formula; space group; system; method; result; measured
SnPbCdZnK4; Cm; -; PBE0; calculated band gap 1.04 eV; -
Au5Sn; R32; -; r2SCAN meta-GGA; formation enthalpy -0.01 eV per atom; formation enthalpy = -34.8 kJ/mol (ζ′, hcp)
GdCsSe2; R-3m; -; r2SCAN meta-GGA; electron effective mass m* 0.45 m_0; -
AlCsAsH; P3m1; -; PET-MAD-S 1.6 (machine-learned potential); compression modulus 36 GPa; -
PdV5; P4/mmm; -; OFR2; "reflectivity R(λ = 589 nm) 59.47 %; n(589 nm) 3.165; extinction coefficient at 589 nm 3.726; n(193 nm) 0.966; extinction coefficient at 193 nm 2.354"; -
CuNi; P-3m1; 4 + 4 superlattice; GGA-PBEsol; "density 9.351 g/cm3; average nearest-neighbor distance ⟨dNN⟩ 2.463 Å; length of lattice vector a 2.478 Å; c-axis lattice parameter 16.33 Å; average distance from Ni to its 12 nearest neighbors 2.469 Å; average distance from Cu to its 12 nearest neighbors 2.501 Å"; -
Ti2Co4CuRh; P4/mmm; 2 + 2 superlattice; TM; net spin moment 0.35 Bohr magnetons per atom; -
ZnTi3; Pm-3m; -; MACE-MPA-0 (machine-learned potential); formation enthalpy -0.11 eV per atom; -